DFT results

RPBE predicts that H$_{\mathrm{i}}$-N$_{\mathrm{B}}$ in h-boron nitride in P6$_3$/mmc, hexagonal (exp. lattice, q = +1, C3v) has a d(H···N) from the defect H to the closest acceptor it faces of 1.844 Å and a N–H bond length at the defect of 1.058 Å.

r²SCAN+rVV10 predicts that V adatom on free-standing single-layer 1H-MoS$_2$ with a 21.8° tilt boundary of 5- and 7-fold rings containing Mo-Mo bonds (remark: not checked against measurements; leaving the opening costs more) has a barrier to cross the sheet from its landing position of 0.67 eV.

HSE06 (relaxed in HSE06) + transition-state theory with r²SCAN prefactors gives oxygen vacancy in amorphous InGaZnO$_4$ (cooling rate 3 K/ps) (simulation cell of 168 atoms, sample ID 5) (remark: a learned potential made the glass; not checked against measurements) a log₁₀(D / cm² s⁻¹) at 100 °C for E$_F$ = E$_{CBM}$, including trapping at q = 0 of -23.1, a log₁₀(D / cm² s⁻¹) at 200 °C for E$_F$ = E$_{CBM}$, including trapping at q = 0 of -18.4, a log₁₀(D / cm² s⁻¹) at 300 °C for E$_F$ = E$_{CBM}$, including trapping at q = 0 of -15.3 and a log₁₀(D / cm² s⁻¹) at 400 °C for E$_F$ = E$_{CBM}$, including trapping at q = 0 of -13.2.

r²SCAN gives a Ga atom (bonded to 4 O; 3.43 Å from the defect) at interstitial H (charge -1; as H on metal; nearest metals In at 2.0 Å, In at 2.1 Å, In at 2.3 Å, Zn at 2.8 Å and Ga at 3.4 Å) in amorphous InGaZnO_x (In/Ga/Zn molar ratio 5/1/3) (remark: not checked against measurements; a learned potential made the glass; usually not the lowest form at this charge; without the cell's charged background, about 0.2 eV higher per unit of positive charge; with the core hole its sign may differ) an initial-state Ga 1s core-level binding energy shift relative to the Ga average in the defect-free film of -0.31 eV and a defect-induced initial-state shift in the Ga 1s binding energy of the same atom of 0.13 eV.

r²SCAN+rVV10 gives the etch step (*Si)2SiH2 + H(g) → (*Si)SiH3 + *Si• (H• breaking the Si-Si back bond; once the site has reacted with 1 H2) on Si(100)-(2×1), with one H on each dimer atom (1.18 nm² cell) (remark: not checked against measurements) a reaction energy from the separated reactants to the product of -1.06 eV.

RPBE//rev-vdW-DF2 gives the reaction (MeCp)* → cyclo[C(CH2)CHCHCHCH]* + H* on Rh(211) an activation energy (E$_a$) relative to the adsorbed reactant state of 0.62 eV.

HSE gives the point defect W$_{\mathrm{i}}$ in wurtzite gallium(III) nitride in P6$_3$mc, hexagonal (most stable geometry for each charge state) (remark: not checked against measurements) a P$_{min}$ (q = +4, E$_F$ at VBM), lowest principal value of the elastic dipole tensor P$_{ij}$ (P > 0 for expansion) of 18.3 eV, an intermediate principal value of the force dipole tensor (elastic dipole, positive for dilation of the crystal) in the +4 charge state, E$_F$ at the valence band top of 32.7 eV and a highest elastic dipole principal value for the defect with charge +4, Fermi level at the top of the valence band (expansion positive) of 33.9 eV.

r²SCAN gives an O atom (bonded to 3 Ga; 3.35 Å from the defect) at an O vacancy holding two H (charge +2; as one H on metal and a hydroxyl; the missing O was bonded to 4 Ga; nearest metals Ga at 1.8 Å, Ga at 2.1 Å, Ga at 2.2 Å, Ga at 2.4 Å and Ga at 3.3 Å) in amorphous Ga$_2$O$_3$ (remark: not checked against measurements; a learned potential made the glass; without the cell's charged background, about 0.2 eV higher per unit of positive charge; with the core hole its sign may differ) an initial-state O 1s core-level binding energy shift relative to the O average in the defect-free film of 0.31 eV and a defect-induced initial-state shift in the O 1s binding energy of the same atom of 0.11 eV.

harmonic transition-state theory on rev-vdW-DF2 gives the reaction SiH2N(CH3)2* → SiHN(CH3)2* + H* on Si-terminated hexagonal MoSi2(10-11) (remark: this method missed its lab check on barriers; the surface itself rearranges) a log10 k$_f$(200 °C) in s⁻¹ of 13.0, a log10 k$_f$(300 °C) in s⁻¹ of 13.1, a log10 k$_f$(400 °C) in s⁻¹ of 13.1 and a 300 °C reverse rate constant per site at unit coverages, log10(k/s⁻¹) of 8.4.

optB88-vdW//rev-vdW-DF2 gives the reaction SiH3I* → SiH2I* + H* on Ni-terminated δ-Ni2Si(100) (axes b < a < c) (remark: not checked against measurements; a pose with a barely broken bond is lower) a ΔE$_{rxn}$ (species adsorbed separately) of -0.21 eV.

ωB97X-D3(BJ) predicts that gaseous Re(NH2)⁺ (sextet, cation of: amidorhenium) has a Re–N interatomic distance of 1.887 Å.

GGA-PBEsol gives wurtzite GaN with Mg on 16.7% of the cation sites and Zr on 16.7% of the cation sites ((0001) film at +2% biaxial strain, one quasi-random Ga32Mg8Zr8N48 cell, single domain) (remark: the same calculation in r2SCAN+rVV10 missed its lab check) a d$_{33}$,f along the film normal of 12.95 pm/V.

HSE06 on r²SCAN+rVV10 geometries predicts that polar orthorhombic ZrO$_2$ with Ti substituting for 6.25% of the cations (in-plane lattice fixed to the polar phase's (001) plane at +2% biaxial strain, most stable orientation of this phase, one Zr$_{30}$Ti$_2$O$_{64}$ special quasirandom structure) (remark: not checked against measurements) has a ΔE$_{HOMO}$ relative to the polar Pca2_1 film, aligned at the anions of -0.01 eV and a conduction band minimum relative to that of the polar Pca21 film (aligned at the anions) of 0.00 eV.

B2GP-PLYP-D3(BJ)//ωB97X-D3(BJ) predicts that the gas-phase dissociative ionization e⁻ + Mo(CO)5(CNMe) → Mo(CO)5⁺ + CNMe + 2 e⁻ (CNMe: methyl isocyanide) (remark: not checked against measurements) has a 0 K thermochemical threshold energy of 10.41 eV.

r²SCAN+rVV10//rev-vdW-DF2 predicts that the reaction of adsorbed IrF$_6$ with adsorbed AlH$_2$ to form adsorbed IrF$_5$ and AlH$_2$F on Ir(111) (remark: this method puts whole depositions too far uphill; a bond is so stretched that an adsorbate may be little more than its pieces) has a ΔE$_{rxn}$ (species adsorbed separately) of -3.41 eV.

ωB97M-V//ωB97X-D3(BJ) predicts that gaseous ScFCl (name: chlorofluoroscandium) (remark: not checked against measurements) has an adiabatic ionization energy (AIE) of 7.08 eV.

HSE06 on r²SCAN geometries gives an O atom (bonded to 3 In and 1 Ga; 2.99 Å from the defect) at interstitial H (charge -1; as a hydroxyl; nearest metals In at 2.5 Å, In at 2.6 Å, In at 2.7 Å, Zn at 2.8 Å and In at 2.8 Å) in amorphous InGaZnO_x (In/Ga/Zn molar ratio 3/1/1) (remark: such values missed their lab check; a learned potential made the glass; metals trap two of the electrons, and in HSE06 such forms are almost never as stable as charge +1; includes a lasting rearrangement of the glass) a C_Q (e²qQ/h) of ¹⁷O of -2.21 MHz.

HSE06 on r²SCAN geometries gives an H atom (neighbours In at 1.84 Å (which has 5 O), In at 2.01 Å (3 O); nearest O at 2.69 and 2.73 Å) at an O vacancy holding two H (charge 0; as two H on metals; the missing O was bonded to 3 In; nearest metals In at 1.7 Å, In at 2.3 Å, In at 2.3 Å, In at 3.1 Å and In at 3.6 Å) in amorphous InGaZnO_x (In/Ga/Zn molar ratio 10/1/1) (remark: such values missed their lab check, which had only other elements; a learned potential made the glass) a ²H NMR quadrupolar coupling parameter C_Q of 0.051 MHz and an asymmetry parameter η of the electric field gradient tensor of 0.38.

rev-vdW-DF2 predicts that one Sr atom on free-standing monolayer 1H-TaS2 with one S vacancy in the upper face (where it lands from above) has an electrons lost by Sr according to Bader charge analysis of 1.54 e, a Hirshfeld magnetic moment of Sr of 0.00 Bohr magnetons, a total spin moment of the cell of 0 Bohr magnetons and a r$_{min}$(Sr–S) of 2.83 Å.

RPBE gives the point defect V$_{\mathrm{Co}}$ in face-centered cubic cobalt (at the global minimum of its migration energy profile) a difference in total spin moment between the defective and perfect supercells, M(defect) − M(perfect) of -1.3 Bohr magnetons.

r²SCAN+rVV10 gives a shorted capacitor of wurtzite Al0.67Sc0.33N (0001) between Zr(0001) electrodes (8 cation planes thick, ordered alloy with zigzag chains of the rarer cation, hcp Zr strained to fit the film, single domain) (remark: not checked against measurements) a lower principal value of the electrode's lattice-mismatch strain when fitted to the film (positive if stretched) of 0.6 % and a max. principal electrode strain for lattice matching to the film (tensile > 0) of 1.1 %.

PBEsol + Landauer transport predicts that Ta at the Σ11 (113)[1-10] symmetric tilt grain boundary in fcc Cu (substituting for Cu, 4.72 solute atoms per nm²) (remark: the same calculation in r2SCAN missed its lab check on pure metals' clean boundaries; may not be converged) has a solute contribution to the specific grain boundary resistance of 0.846 fΩ m², an AR of 0.911 fΩ m², a mean reflection coefficient for electrons of 50.9 % and a G/A (Landauer) of 0.5587 ×10¹⁵ S/m².

r²SCAN+rVV10 predicts that a freestanding (100)-oriented monoclinic ZrO$_2$ (P21/c) thin film with a thickness of 3 cation layers (adsorbate-free) (remark: not checked against measurements) has a d_1,2 (cation layers numbered from the higher-E$_{vac}$ surface) of 2.245 Å and a d_2,3 (cation layers numbered from the higher-E$_{vac}$ surface) of 2.700 Å.

rev-vdW-DF2 gives CH$_3$C(CH$_2$)NCCHN(ads) on CoSi(100) with Co/Si termination a shortest C-Co distance (adsorbate C, surface Co) of 1.98 Å, a shortest N-Si distance (adsorbate N, surface Si) of 1.77 Å, a shortest N-Co distance (adsorbate N, surface Co) of 2.04 Å, a d$_{max}$(C-C) within the adsorbate of 1.51 Å and a longest C–N bond in the adsorbed species of 1.43 Å.

PBEsol ΔSCF on r²SCAN geometries gives a Mo atom (bonded to 1 O at 2.07 Å and 9 Mo at 2.57 to 3.18 Å; in the electrode's outer plane) in a stack of monoclinic HfO2(010) between Mo(110) electrodes (remark: atoms' shifts narrowly missed their lab check; one small model of the interface) a Mo 3d5/2 XPS peak position in binding energy (E$_F$ = 0, calibrated to one measured peak) of 228.24 eV, a relative Mo 3d binding energy (mean line inside the electrode set to zero) of 0.05 eV, an initial-state contribution to the Mo 3d core-level shift relative to the mean line inside the electrode of 0.19 eV and a final-state term of ΔE$_B$(Mo 3d) relative to the mean E$_B$ in the electrode interior of -0.14 eV.

HSE predicts that Ca on Sn's site in rutile SnO2 in P42/mnm (remark: the carriers may be the host's own; a charge may not be stable; the host's gap may be too narrow) has a donor level (+/0) above E$_v$ of 0.61 eV and a donor level (+/0) below E$_c$ of 2.25 eV.

r²SCAN+rVV10 on r²SCAN geometries predicts that an extra Li atom in amorphous Si3N4 (Fermi level at mid-gap) (remark: not checked against measurements; a learned potential made the glass; the guest binds to a flaw of the glass in some cells) has a stable charge state q of 1 e.

HSE06 (relaxed in HSE06) predicts that nitrogen incorporated in place of oxygen in an amorphous Ga-Zn-O network (Ga-to-Zn ratio of 5 to 1) (in place of an O atom that had three Ga nearest neighbors at 1.83, 1.86 and 1.93 Å) (remark: a learned potential made the glass; not checked against measurements, and a related check on crystals missed; one site in one model; includes a lasting rearrangement of the glass) has an effective electron–electron correlation energy U of 0.24 eV.

RPBE//rev-vdW-DF2 gives HCOOH* → CHOH* + O* on Mo(110) precovered with 5.3 Br/nm² (periodic surface cell of 1.12 square nanometres) (remark: the barrier may be too high, as the path starts above the reactants' lowest state; any barrier to entering the layer is left out) a TS energy vs. gas-phase reactant of 0.45 eV.

PBEsol on HSE06 geometries predicts that the point defect Ge$_{\mathrm{Hf}}$ in HZO (HfZrO$_4$) in Pc, monoclinic (polar orthorhombic phase, Hf and Zr in alternate (001) planes, charge -1, spin 1/2, about C1 symmetry, nucleus: Ge with 3 O at 1.85 to 1.93 Å, part of the defect and with the most spin) (remark: this charge is never the stable one; the sign means little, as η is near 1) has a ⁷³Ge quadrupolar coupling constant of -24.2 MHz.

ωB97M-V/SMD//B3LYP-D4 predicts that the solution-phase reaction Sn(OH)$_3$(NHSn(OH)$_3$) + H$_3$PO$_4$ = Sn(OH)$_3$(OP(O)(OH)$_2$) + Sn(OH)$_3$(NH$_2$) (as written, in water) (undissociated solutes at 1 mol L⁻¹ in pure water, no explicit solvent molecules) (remark: checked against only a few measurements) has a reaction free energy at 25 °C of -22.6 kJ/mol and a Δ$_r$E (electronic) of -21.4 kJ/mol.

B3LYP-D4/C-PCM gives the second transition state in the aqueous cleavage of the Si-Ge bond of SiH2(GeH3)-GeH3 (a cluster model of SiGe) by HF with acetic acid (3 further explicit waters, etchant at 1 mol/L, its parts already together, associative path; at this point: Si-Ge breaks) a Si–Ge distance to the leaving group of 3.614 Å and a magnitude of the imaginary wavenumber of 98 cm^-1.